{"compound": "ordered YIn0.5Ga0.5O3", "space_group": "P-6m2, No. 187", "method": "LDA", "theoretical direct gap Eg,dir [eV]": 2.593}